First-principles data

formula	theory	energy relative to the initial configuration [eV]
SiO2: α-quartz with 2 B and 3 O added, in charge state −2, structure 92f4a6	PBEsol	-2.33